First-principles data

With DFT-r2SCAN, we obtain for LaBiAl2O6 (P4/nbm) a density of 7.659 g/cm³, a mean distance to the nearest neighbour of 2.017 Å, a lattice constant a of 5.330 Å and a lattice constant c of 7.599 Å.
Calculations on ordered Cd0.2Zn0.8O (I-4m2) with DFT-r2SCAN yield a density of 5.945 g/cm³, a mean distance to the nearest neighbour of 2.000 Å, a lattice constant a of 3.280 Å, a lattice constant c of 23.56 Å and a mean distance from the Cd site to its 4 nearest neighbours of 2.192 Å.
With DFT-PBEsol, we obtain for HgF2 (P42/mnm) a density of 7.740 g/cm³.
Calculations on rhombohedral Bi (R-3m) with DFT-PBE yield a density of 9.420 g/cm³, a mean distance to the nearest neighbour of 3.108 Å, a lattice constant a of 4.585 Å, a lattice constant c of 12.14 Å and a shortest distance from Bi to another atom of 3.108 Å. Experiment gives Bi (R-3m) a density of 9.808 g/cm³ (298 K) and a = 4.546, c = 11.862 Å (hexagonal axes, 298 K, asymmetric X-ray film method).